DFT results

crystal  system  theory  result
the third transition state in the aqueous cleavage of the Si-F bond of Si(OH)3-F by water  6 further explicit waters, in pure water, associative path; at this point: Si-F breaks  B3LYP-D4/C-PCM  distance between the central Si and the leaving F 2.307 Å; absolute value of the imaginary frequency 173 cm-1
the product complex of the gas-phase ligand exchange AlH2F + SiH4 → AlH3 + SiH3F  singlet  ωB97X-D3(BJ)  d(Si–F) for the bond formed by the reaction 1.66 Å; Mayer bond order (MBO) of the Si–F bond created during the reaction 0.83
transition state for the gas-phase ligand-exchange reaction MoHF5 + SiH4 → MoH2F4 + SiH3F  singlet PES  ωB97X-D3(BJ)  forming Si–F bond length 1.88 Å; Mayer bond order of the forming Si-F bond 0.51
reactant complex (RC) for the ligand-exchange reaction GaF3 + SiH(CH3)3 → GaHF2 + SiF(CH3)3 in the gas phase  S = 0  ωB97X-D3(BJ)  d(Si–F) for the bond formed by the reaction 3.24 Å; Mayer bond order (MBO) of the Si–F bond created during the reaction 0.02
the gas-phase ligand exchange MoHF5 + SiH4 → MoH2F4 + SiH3F  -  ωB97X-D3(BJ)  length of the new silicon–fluorine bond in the second reaction product 1.61 Å; Si–F Mayer bond order in the second product (new bond) 1.06; Hirshfeld (stockholder) charge on the second product's Si atom 0.43 e
transition state for the gas-phase ligand-exchange reaction WH(O)F3 + SiH4 → WH2(O)F2 + SiH3F  singlet PES  ωB97X-V  forming Si–F bond length 1.98 Å; Mayer bond order of the forming Si-F bond 0.44